At the PET-OMat-S+D3(BJ) (machine-learned potential) level, indium-site sodium in wurtzite indium mononitride (1 in 24) shows an energy of substitution of 2.53 eV.
At the DFT-HSE06 level, tin-site silver in D019 Ni₃Sn (1 in 6) (remark: doubtful: it includes the strain energy of another functional's geometry) shows an energy of substitution of 2.24 eV.
At the DFT-r2SCAN level, gallium-site indium in rock-salt gallium monotelluride (1 in 27) (remark: doubtful) shows an energy of substitution of -0.30 eV.
According to DFT-r2SCAN, barium-site cesium in BaHgSnS₄ [Ama2] (1 in 4) has an energy of substitution of 3.95 eV.
According to DFT-r2SCAN, nickel-site copper in Zr₄FeNi [I422] (1 in 4) has an energy of substitution of 0.71 eV.
According to DFT-HSE06, titanium-site yttrium in cubic dititanium carbide (1 in 32) has an energy of substitution of 1.87 eV.
According to DFT-r2SCAN, indium-site niobium in diindium trisulfide [R3̄c] (1 in 12) has an energy of substitution of -0.45 eV.
According to DFT-HSE06, nitrogen-site sulfur in HfTiN [P3m1] (1 in 9) has an energy of substitution of 1.15 eV.
At the DFT-HSE06 level, selenium-site phosphorus in Hf₆PtSe₂ [P31m] (1 in 12) (remark: doubtful: it includes the strain energy of another functional's geometry) shows an energy of substitution of -0.98 eV.
According to DFT-HSE06, molybdenum-site cadmium in MoAl₅ [R3̄c] (1 in 8) has an energy of substitution of 3.77 eV.
At the DFT-r2SCAN level, Br substituting for S (next to 1 Ag, 2 In and 1 Sn) in AgIn3Sn2S8 [R3m] (1 in 16) shows an energy of substitution of -0.56 eV.
At the DFT (LDA) level, selenium-site tellurium in germanium(IV) selenide [C2/m] (1 in 24) (remark: doubtful: it includes the strain energy of another functional's geometry) shows an energy of substitution of 0.42 eV.
According to DFT-HSE06, Ir substituting for Rh in SrRhZnIn [R3m] (1 in 8) has an energy of substitution of 0.47 eV.
At the r2SCAN+SOC level, tellurium-site selenium (4-fold site) in PdTe₄ [Pmna] (1 in 32) (remark: doubtful: it includes the strain energy of another functional's geometry) shows an energy of substitution of 0.12 eV.
At the DFT-PBEsol level, iron-site manganese in D019 Fe₃Ga [P6₃/mmc] (1 in 18) shows an energy of substitution of 0.23 eV.
At the PET-OMAD-S (machine-learned potential) level, silicon-site gallium (3-fold site) in La₂CuSi₂ [C2/m] (1 in 12) shows an energy of substitution of 0.40 eV.